When Ca$_4$VO$_5$ in I4/m is calculated with r2SCAN+U, the G is 86 GPa and the Young's modulus E is 209 GPa. When orthorhombic WP is calculated with r2SCAN, the G is 130 GPa and the Young's modulus E is 327 GPa. When LaAsO in P21/m is calculated with r2SCAN, the net magnetization is 0.00 Bohr magnetons per atom. We ran Boltzmann equation in r2SCAN+rVV10 on Ag$_3$InGa$_2$Se$_6$ in I-4 and found that its wave-like tunneling fraction of the lattice thermal conductivity at 300 K from the Boltzmann transport equation with r2SCAN is 39.00 %, its ratio of largest to smallest principal lattice thermal conductivity at 300 K from the phonon Boltzmann equation at the r²SCAN level is 1.18, its lattice thermal conductivity along the least conductive direction at 300 K (BTE, r2SCAN) is 0.43 W/m·K, its average relative linewidth ⟨Γ/ω⟩ at 300 K from the r2SCAN phonon Boltzmann equation is 6.70 % and its orientation-averaged phonon thermal conductivity at 300 K from r²SCAN Boltzmann transport calculations is 0.48 W/m·K.